According to DFT-r2SCAN, an O atom (bonded to 2 In and 2 Zn; 3.45 Å from the defect) at interstitial H (charge -1; as a hydroxyl; nearest metals Zn at 2.3 Å, In at 2.6 Å, Ga at 2.8 Å, In at 2.9 Å and Zn at 3.0 Å) in non-crystalline In–Ga–Zn oxide with [In]:[Ga]:[Zn] = 5:1:3 (remark: not checked against measurements; a learned potential made the glass; it may ionize in a larger cell; metals trap two of the electrons, and in HSE06 such forms are almost never as stable as charge +1; without the cell's charged background, about 0.2 eV higher per unit of positive charge; with the core hole its sign may differ) has an initial-state O 1s binding-energy shift (relative to its element's mean in the defect-free film) of 0.34 eV and an initial-state O 1s binding-energy shift (relative to the same atom without the defect) of 0.14 eV. At the DFT-r2SCAN level, an O atom (bonded to 2 Ga and 1 Zn; 3.70 Å from the defect) at an O vacancy (charge 0; the missing O was bonded to 3 Ga; nearest metals Ga at 1.6 Å, Ga at 1.7 Å, Zn at 3.4 Å, Zn at 3.4 Å and Ga at 3.5 Å) in amorphous Ga-Zn oxide (Ga:Zn = 2:1) (remark: not checked against measurements; a learned potential made the glass; includes a lasting rearrangement of the glass; with the core hole its sign may differ) shows an initial-state O 1s binding-energy shift (relative to its element's mean in the defect-free film) of 0.44 eV and an initial-state O 1s binding-energy shift (relative to the same atom without the defect) of 0.29 eV. According to DFT-r2SCAN, an O atom (bonded to 1 Ga and 3 Zn; 3.25 Å from the defect) at an O vacancy (charge 0; the missing O was bonded to 3 Ga; nearest metals Ga at 1.4 Å, Ga at 1.7 Å, Ga at 2.4 Å, Zn at 3.4 Å and Zn at 3.7 Å) in amorphous Ga-Zn mixed oxide with a molar Ga-to-Zn ratio of 1:2 (remark: not checked against measurements; a learned potential made the glass; includes a lasting rearrangement of the glass; with the core hole its sign may differ) has an initial-state O 1s binding-energy shift (relative to its element's mean in the defect-free film) of 0.16 eV and an initial-state O 1s binding-energy shift (relative to the same atom without the defect) of -0.48 eV. According to DFT-r2SCAN, an O atom (bonded to 1 In, 1 Ga and 1 Zn; 2.86 Å from the defect) at an O vacancy holding one H (charge -1; as H on metal; the missing O was bonded to 2 In, 1 Ga and 1 Zn; nearest metals In at 2.1 Å, Zn at 2.1 Å, Ga at 2.3 Å, In at 2.9 Å and Ga at 3.4 Å) in amorphous In-Ga-Zn oxide (In:Ga:Zn = 2:3:1) (remark: not checked against measurements; a learned potential made the glass; it may ionize in a larger cell; metals trap two of the electrons, and in HSE06 such forms are almost never as stable as charge +1; without the cell's charged background, about 0.2 eV higher per unit of positive charge; with the core hole its sign may differ) has an initial-state O 1s binding-energy shift (relative to its element's mean in the defect-free film) of -0.03 eV and an initial-state O 1s binding-energy shift (relative to the same atom without the defect) of 0.39 eV. According to DFT-r2SCAN, an O atom (bonded to 3 Ga; 2.73 Å from the defect) at an O vacancy holding one H (charge -1; as H on metal; the missing O was bonded to 3 Ga; nearest metals Ga at 1.9 Å, Ga at 1.9 Å, Ga at 2.0 Å, Ga at 2.6 Å and Ga at 3.2 Å) in amorphous Ga$_{2}$O$_{3}$ (a-Ga$_{2}$O$_{3}$) (remark: not checked against measurements; a learned potential made the glass; metals trap two of the electrons; without the cell's charged background, about 0.2 eV higher per unit of positive charge; with the core hole its sign may differ) has an initial-state O 1s binding-energy shift (relative to its element's mean in the defect-free film) of 0.28 eV and an initial-state O 1s binding-energy shift (relative to the same atom without the defect) of -0.17 eV. At the DFT-r2SCAN level, an O atom (bonded to 3 Zn; to 4 Zn without the defect; 3.45 Å from the defect) at an O vacancy holding two H (charge +2; as one H on metal and a hydroxyl; the missing O was bonded to 4 Zn; nearest metals Zn at 1.7 Å, Zn at 2.0 Å, Zn at 2.2 Å, Zn at 2.6 Å and In at 3.1 Å) in amorphous In-Zn oxide (In:Zn = 1:5) (remark: not checked against measurements; a learned potential made the glass; includes a lasting rearrangement of the glass; without the cell's charged background, about 0.2 eV higher per unit of positive charge; with the core hole its sign may differ) shows an initial-state O 1s binding-energy shift (relative to its element's mean in the defect-free film) of 0.06 eV and an initial-state O 1s binding-energy shift (relative to the same atom without the defect) of 0.54 eV. According to DFT-r2SCAN, an O atom (bonded to 2 Ga and 1 Zn; 3.68 Å from the defect) at an O vacancy (charge +2; the missing O was bonded to 2 Ga and 1 Zn; nearest metals Zn at 2.0 Å, Ga at 2.3 Å, Ga at 2.6 Å, In at 3.0 Å and Ga at 3.7 Å) in non-crystalline In–Ga–Zn oxide with [In]:[Ga]:[Zn] = 1:4:1 (remark: not checked against measurements; a learned potential made the glass; includes a lasting rearrangement of the glass; without the cell's charged background, about 0.2 eV higher per unit of positive charge; with the core hole its sign may differ) has an initial-state O 1s binding-energy shift (relative to its element's mean in the defect-free film) of 0.03 eV and an initial-state O 1s binding-energy shift (relative to the same atom without the defect) of 0.00 eV. According to DFT-r2SCAN, an O atom (bonded to 1 In and 2 Ga; 3.94 Å from the defect) at interstitial H (charge +1; as a hydroxyl; nearest metals Ga at 2.4 Å, Ga at 2.5 Å, Ga at 2.6 Å, Ga at 3.0 Å and Ga at 3.4 Å) in amorphous In-Ga mixed oxide with a molar In-to-Ga ratio of 1:5 (remark: not checked against measurements; a learned potential made the glass; without the cell's charged background, about 0.2 eV higher per unit of positive charge; with the core hole its sign may differ) has an initial-state O 1s binding-energy shift (relative to its element's mean in the defect-free film) of -0.25 eV and an initial-state O 1s binding-energy shift (relative to the same atom without the defect) of -0.07 eV. At the DFT-r2SCAN level, an O atom (bonded to 2 In and 1 Ga; 3.68 Å from the defect) at an O vacancy holding two H (charge +2; as one H on metal and a hydroxyl; the missing O was bonded to 2 In and 2 Ga; nearest metals Ga at 1.8 Å, Ga at 1.9 Å, In at 2.7 Å, In at 3.2 Å and Ga at 3.5 Å) in amorphous In-Ga mixed oxide with a molar In-to-Ga ratio of 2:1 (remark: not checked against measurements; a learned potential made the glass; includes a lasting rearrangement of the glass; without the cell's charged background, about 0.2 eV higher per unit of positive charge; with the core hole its sign may differ) shows an initial-state O 1s binding-energy shift (relative to its element's mean in the defect-free film) of -0.66 eV and an initial-state O 1s binding-energy shift (relative to the same atom without the defect) of 0.05 eV. At the DFT-r2SCAN level, an O atom (bonded to 4 Zn; 2.90 Å from the defect) at an O vacancy holding one H (charge +1; as H on metal; the missing O was bonded to 4 Zn; nearest metals Zn at 1.6 Å, Zn at 2.0 Å, Zn at 2.1 Å, Zn at 2.9 Å and Zn at 3.5 Å) in amorphous Ga-Zn mixed oxide with a molar Ga-to-Zn ratio of 1:5 (remark: not checked against measurements; a learned potential made the glass; without the cell's charged background, about 0.2 eV higher per unit of positive charge; with the core hole its sign may differ) shows an initial-state O 1s binding-energy shift (relative to its element's mean in the defect-free film) of -0.16 eV and an initial-state O 1s binding-energy shift (relative to the same atom without the defect) of -0.22 eV. At the DFT-r2SCAN level, an O atom (bonded to 2 In and 2 Ga; 3.26 Å from the defect) at an O vacancy (charge 0; the missing O was bonded to 1 In and 2 Ga; nearest metals Ga at 1.5 Å, In at 1.9 Å, Ga at 2.4 Å, In at 3.2 Å and Ga at 3.6 Å) in amorphous In-Ga mixed oxide with a molar In-to-Ga ratio of 1:2 (remark: not checked against measurements; a learned potential made the glass; with the core hole its sign may differ) shows an initial-state O 1s binding-energy shift (relative to its element's mean in the defect-free film) of 0.60 eV and an initial-state O 1s binding-energy shift (relative to the same atom without the defect) of 0.05 eV. At the DFT-r2SCAN level, an O atom (neighbours Zn at 1.95 Å (which has 4 O), In at 2.09 Å (6 O), Zn at 2.18 Å (5 O), In at 2.19 Å (5 O)) in amorphous In-Zn mixed oxide with a molar In-to-Zn ratio of 1:2 (defect-free, melt-quenched sample 4) (remark: not checked against measurements; a learned potential made the glass) shows an initial-state O 1s binding-energy shift (relative to its element's mean in the defect-free film) of -0.52 eV. At the DFT-r2SCAN level, an O atom (bonded to 2 In and 2 Zn; 2.88 Å from the defect) at an O vacancy (charge 0; the missing O was bonded to 3 In; nearest metals In at 1.9 Å, In at 2.0 Å, In at 2.5 Å, Zn at 3.0 Å and Zn at 3.1 Å) in amorphous In-Zn oxide (In:Zn = 2:1) (remark: not checked against measurements; a learned potential made the glass; with the core hole its sign may differ) shows an initial-state O 1s binding-energy shift (relative to its element's mean in the defect-free film) of 0.35 eV and an initial-state O 1s binding-energy shift (relative to the same atom without the defect) of 0.21 eV. At the DFT-r2SCAN level, an O atom (bonded to 1 In, 1 Ga and 1 Zn; 3.02 Å from the defect) at an O vacancy holding one H (charge -1; as H on metal; the missing O was bonded to 3 In and 1 Ga; nearest metals In at 2.0 Å, Ga at 2.1 Å, In at 2.2 Å, In at 2.2 Å and Zn at 3.3 Å) in non-crystalline In–Ga–Zn oxide with [In]:[Ga]:[Zn] = 3:1:2 (remark: not checked against measurements; a learned potential made the glass; it may ionize in a larger cell; metals trap two of the electrons, and in HSE06 such forms are almost never as stable as charge +1; without the cell's charged background, about 0.2 eV higher per unit of positive charge; with the core hole its sign may differ) shows an initial-state O 1s binding-energy shift (relative to its element's mean in the defect-free film) of -0.47 eV and an initial-state O 1s binding-energy shift (relative to the same atom without the defect) of 0.03 eV. According to DFT-r2SCAN, an O atom (bonded to 3 In; 3.59 Å from the defect) at an O vacancy holding two H (charge +2; as one H on metal and a hydroxyl; the missing O was bonded to 1 In, 2 Ga and 1 Zn; nearest metals Ga at 1.7 Å, Zn at 2.0 Å, In at 2.2 Å, Ga at 2.9 Å and In at 3.8 Å) in non-crystalline In–Ga–Zn oxide with [In]:[Ga]:[Zn] = 2:1:1 (remark: not checked against measurements; a learned potential made the glass; without the cell's charged background, about 0.2 eV higher per unit of positive charge; with the core hole its sign may differ) has an initial-state O 1s binding-energy shift (relative to its element's mean in the defect-free film) of -0.31 eV and an initial-state O 1s binding-energy shift (relative to the same atom without the defect) of 0.13 eV. According to DFT-r2SCAN, an O atom (of a hydroxyl; neighbours In at 2.12 Å (which has 5 O), In at 2.14 Å (5 O), In at 2.63 Å (6 O); H at 0.991 Å; 0.99 Å from the defect) at interstitial H (charge +1; as a hydroxyl; nearest metals Ga at 2.6 Å, In at 2.7 Å, In at 2.8 Å, In at 2.9 Å and Zn at 3.3 Å) in non-crystalline In–Ga–Zn oxide with [In]:[Ga]:[Zn] = 5:1:6 (remark: not checked against measurements; a learned potential made the glass; without the cell's charged background, about 0.2 eV higher per unit of positive charge; with the core hole its sign may differ) has an initial-state O 1s binding-energy shift (relative to its element's mean in the defect-free film) of 1.14 eV and an initial-state O 1s binding-energy shift (relative to the same atom without the defect) of 1.41 eV. According to DFT-r2SCAN, an O atom (neighbours Zn at 1.97 Å (which has 4 O), Ga at 2.03 Å (5 O), In at 2.06 Å (4 O), In at 2.30 Å (6 O); 2.88 Å from the defect) at an O vacancy with one H 2.3 Å away (charge -1; as H on metal; the missing O was bonded to 2 In and 2 Ga; the metals nearest to the vacant site are In at 1.8 Å, Ga at 2.2 Å, In at 2.4 Å, Ga at 2.4 Å and In at 2.8 Å) in non-crystalline In–Ga–Zn oxide with [In]:[Ga]:[Zn] = 3:2:1 (remark: not checked against measurements; a learned potential made the glass; metals trap two of the electrons, and in HSE06 such forms are almost never as stable as charge +1; without the cell's charged background, about 0.2 eV higher per unit of positive charge; with the core hole its sign may differ) has an initial-state O 1s binding-energy shift (relative to its element's mean in the defect-free film) of 0.79 eV and an initial-state O 1s binding-energy shift (relative to the same atom without the defect) of 0.61 eV. According to DFT-r2SCAN, an O atom (bonded to 3 Ga; 3.60 Å from the defect) at interstitial H (charge +1; as a hydroxyl; nearest metals Ga at 2.4 Å, Ga at 2.5 Å, Ga at 2.7 Å, Ga at 3.1 Å and Ga at 3.4 Å) in amorphous Ga-Zn mixed oxide with a molar Ga-to-Zn ratio of 5:1 (remark: not checked against measurements; a learned potential made the glass; includes a lasting rearrangement of the glass; without the cell's charged background, about 0.2 eV higher per unit of positive charge; with the core hole its sign may differ) has an initial-state O 1s binding-energy shift (relative to its element's mean in the defect-free film) of 0.29 eV and an initial-state O 1s binding-energy shift (relative to the same atom without the defect) of -0.04 eV. At the DFT-r2SCAN level, an O atom (bonded to 2 In, 1 Ga and 1 Zn; 2.82 Å from the defect) at an O vacancy (charge +2; the missing O was bonded to 2 In, 1 Ga and 1 Zn; nearest metals Ga at 1.6 Å, Zn at 2.1 Å, In at 2.6 Å, In at 2.8 Å and Zn at 3.4 Å) in non-crystalline In–Ga–Zn oxide with [In]:[Ga]:[Zn] = 2:1:2 (remark: not checked against measurements; a learned potential made the glass; without the cell's charged background, about 0.2 eV higher per unit of positive charge; with the core hole its sign may differ) shows an initial-state O 1s binding-energy shift (relative to its element's mean in the defect-free film) of 0.54 eV and an initial-state O 1s binding-energy shift (relative to the same atom without the defect) of 0.12 eV. At the DFT-r2SCAN level, an O atom (bonded to 3 In; 2.38 Å from the defect) at interstitial H (charge +1; as a hydroxyl; nearest metals In at 2.5 Å, Ga at 2.7 Å, In at 2.7 Å, In at 2.8 Å and Ga at 2.9 Å) in amorphous In-Ga mixed oxide with a molar In-to-Ga ratio of 1:1 (remark: not checked against measurements; a learned potential made the glass; without the cell's charged background, about 0.2 eV higher per unit of positive charge; with the core hole its sign may differ) shows an initial-state O 1s binding-energy shift (relative to its element's mean in the defect-free film) of -1.07 eV and an initial-state O 1s binding-energy shift (relative to the same atom without the defect) of 0.13 eV. At the DFT-r2SCAN level, an O atom (bonded to 2 In, 1 Ga and 1 Zn; 2.81 Å from the defect) at an O vacancy holding one H (charge -1; as H on metal; the missing O was bonded to 1 In and 2 Ga; nearest metals Ga at 1.7 Å, Ga at 1.8 Å, In at 2.4 Å, Zn at 2.8 Å and Zn at 3.2 Å) in amorphous InGaZnO$_{4}$ (a-InGaZnO$_{4}$) (remark: not checked against measurements; a learned potential made the glass; metals trap two of the electrons, and in HSE06 such forms are almost never as stable as charge +1; without the cell's charged background, about 0.2 eV higher per unit of positive charge; with the core hole its sign may differ) shows an initial-state O 1s binding-energy shift (relative to its element's mean in the defect-free film) of -0.27 eV and an initial-state O 1s binding-energy shift (relative to the same atom without the defect) of -0.28 eV. At the DFT-r2SCAN level, an O atom (of a hydroxyl; neighbours Zn at 2.12 Å (which has 4 O), In at 2.21 Å (6 O), In at 2.27 Å (4 O); H at 0.969 Å; 0.97 Å from the defect) at an O vacancy holding two H (charge +2; as one H on metal and a hydroxyl; the missing O was bonded to 1 In and 3 Zn; nearest metals In at 1.9 Å, Zn at 2.2 Å, Zn at 2.2 Å, Zn at 2.3 Å and In at 3.3 Å) in amorphous In-Zn mixed oxide with a molar In-to-Zn ratio of 1:3 (remark: not checked against measurements; a learned potential made the glass; without the cell's charged background, about 0.2 eV higher per unit of positive charge; with the core hole its sign may differ) shows an initial-state O 1s binding-energy shift (relative to its element's mean in the defect-free film) of 1.31 eV and an initial-state O 1s binding-energy shift (relative to the same atom without the defect) of 2.11 eV. At the DFT-r2SCAN level, an O atom (bonded to 2 In and 1 Zn; 3.80 Å from the defect) at interstitial H (charge +1; as a hydroxyl; nearest metals In at 2.5 Å, Zn at 2.6 Å, In at 2.6 Å, Zn at 2.7 Å and Zn at 2.8 Å) in amorphous In-Ga-Zn oxide (In:Ga:Zn = 2:1:3) (remark: not checked against measurements; a learned potential made the glass; without the cell's charged background, about 0.2 eV higher per unit of positive charge; with the core hole its sign may differ) shows an initial-state O 1s binding-energy shift (relative to its element's mean in the defect-free film) of -0.21 eV and an initial-state O 1s binding-energy shift (relative to the same atom without the defect) of 0.14 eV. According to DFT-r2SCAN, an O atom (bonded to 3 Ga; 3.90 Å from the defect) at interstitial H (charge +1; as a hydroxyl; nearest metals Zn at 2.3 Å, Zn at 2.4 Å, Zn at 2.5 Å, Ga at 2.8 Å and Zn at 2.8 Å) in non-crystalline In–Ga–Zn oxide with [In]:[Ga]:[Zn] = 1:3:6 (remark: not checked against measurements; a learned potential made the glass; without the cell's charged background, about 0.2 eV higher per unit of positive charge; with the core hole its sign may differ) has an initial-state O 1s binding-energy shift (relative to its element's mean in the defect-free film) of 0.58 eV and an initial-state O 1s binding-energy shift (relative to the same atom without the defect) of 0.06 eV. At the DFT-r2SCAN level, an O atom (bonded to 2 In and 2 Zn; 3.78 Å from the defect) at interstitial H (charge +1; as a hydroxyl; nearest metals Zn at 2.4 Å, Zn at 2.4 Å, Zn at 2.5 Å, Zn at 2.7 Å and In at 2.7 Å) in non-crystalline In–Ga–Zn oxide with [In]:[Ga]:[Zn] = 1:1:4 (remark: not checked against measurements; a learned potential made the glass; without the cell's charged background, about 0.2 eV higher per unit of positive charge; with the core hole its sign may differ) shows an initial-state O 1s binding-energy shift (relative to its element's mean in the defect-free film) of 0.49 eV and an initial-state O 1s binding-energy shift (relative to the same atom without the defect) of -0.02 eV. According to DFT-r2SCAN, an O atom (bonded to 1 In and 2 Ga; 3.62 Å from the defect) at an O vacancy (charge 0; the missing O was bonded to 1 In, 1 Ga and 1 Zn; nearest metals Ga at 1.7 Å, Zn at 1.7 Å, In at 2.9 Å, Ga at 3.1 Å and Ga at 3.2 Å) in non-crystalline In–Ga–Zn oxide with [In]:[Ga]:[Zn] = 1:2:1 (remark: not checked against measurements; a learned potential made the glass; includes a lasting rearrangement of the glass; with the core hole its sign may differ) has an initial-state O 1s binding-energy shift (relative to its element's mean in the defect-free film) of -0.17 eV and an initial-state O 1s binding-energy shift (relative to the same atom without the defect) of -0.01 eV. At the DFT-r2SCAN level, an O atom (bonded to 3 In and 1 Ga; 3.86 Å from the defect) at an O vacancy (charge +2; the missing O was bonded to 2 In and 1 Ga; nearest metals Ga at 2.0 Å, In at 2.5 Å, In at 3.0 Å, In at 3.2 Å and Ga at 3.4 Å) in amorphous In-Ga mixed oxide with a molar In-to-Ga ratio of 3:1 (remark: not checked against measurements; a learned potential made the glass; includes a lasting rearrangement of the glass; without the cell's charged background, about 0.2 eV higher per unit of positive charge; with the core hole its sign may differ) shows an initial-state O 1s binding-energy shift (relative to its element's mean in the defect-free film) of 0.51 eV and an initial-state O 1s binding-energy shift (relative to the same atom without the defect) of 0.05 eV. According to DFT-r2SCAN, an O atom (bonded to 2 Ga and 1 Zn; 2.76 Å from the defect) at interstitial H (charge -1; as H on metal; nearest metals In at 1.9 Å, Ga at 1.9 Å, Zn at 2.0 Å, Ga at 3.1 Å and Ga at 3.3 Å) in amorphous In-Ga-Zn oxide (In:Ga:Zn = 1:3:2) (remark: not checked against measurements; a learned potential made the glass; usually not the lowest form at this charge; without the cell's charged background, about 0.2 eV higher per unit of positive charge; with the core hole its sign may differ) has an initial-state O 1s binding-energy shift (relative to its element's mean in the defect-free film) of -0.21 eV and an initial-state O 1s binding-energy shift (relative to the same atom without the defect) of -0.07 eV. According to DFT-r2SCAN, an O atom (bonded to 4 In; 1.64 Å from the defect) at an O vacancy (charge +2; the missing O was bonded to 4 In; nearest metals In at 2.1 Å, In at 2.2 Å, In at 2.5 Å, In at 2.7 Å and In at 3.0 Å) in amorphous In-Ga-Zn oxide (In:Ga:Zn = 10:1:1) (remark: not checked against measurements; a learned potential made the glass; includes a lasting rearrangement of the glass; without the cell's charged background, about 0.2 eV higher per unit of positive charge; with the core hole its sign may differ) has an initial-state O 1s binding-energy shift (relative to its element's mean in the defect-free film) of 0.23 eV and an initial-state O 1s binding-energy shift (relative to the same atom without the defect) of -0.07 eV. According to DFT-r2SCAN, an O atom (bonded to 1 In and 3 Zn; 3.02 Å from the defect) at an O vacancy (charge 0; the missing O was bonded to 1 In and 2 Zn; nearest metals Zn at 1.4 Å, Zn at 1.7 Å, In at 1.9 Å, Zn at 3.4 Å and Zn at 3.5 Å) in amorphous In-Zn oxide (In:Zn = 1:1) (remark: not checked against measurements; a learned potential made the glass; with the core hole its sign may differ) has an initial-state O 1s binding-energy shift (relative to its element's mean in the defect-free film) of -0.04 eV and an initial-state O 1s binding-energy shift (relative to the same atom without the defect) of 0.15 eV. At the DFT-r2SCAN level, an O atom (bonded to 4 In; 3.99 Å from the defect) at interstitial H (charge +1; as a hydroxyl; nearest metals Zn at 2.4 Å, Ga at 2.5 Å, In at 2.6 Å, In at 2.8 Å and In at 2.9 Å) in non-crystalline In–Ga–Zn oxide with [In]:[Ga]:[Zn] = 4:1:1 (remark: not checked against measurements; a learned potential made the glass; without the cell's charged background, about 0.2 eV higher per unit of positive charge; with the core hole its sign may differ) shows an initial-state O 1s binding-energy shift (relative to its element's mean in the defect-free film) of 0.18 eV and an initial-state O 1s binding-energy shift (relative to the same atom without the defect) of 0.08 eV. At the DFT-r2SCAN level, an O atom (bonded to 3 In; 3.87 Å from the defect) at interstitial H (charge -1; as a hydroxyl; nearest metals In at 2.6 Å, In at 2.7 Å, In at 2.7 Å, In at 2.9 Å and In at 2.9 Å) in amorphous In2O3 (remark: not checked against measurements; a learned potential made the glass; metals trap two of the electrons, and in HSE06 such forms are almost never as stable as charge +1; includes a lasting rearrangement of the glass; without the cell's charged background, about 0.2 eV higher per unit of positive charge; with the core hole its sign may differ) shows an initial-state O 1s binding-energy shift (relative to its element's mean in the defect-free film) of -0.41 eV and an initial-state O 1s binding-energy shift (relative to the same atom without the defect) of -0.17 eV.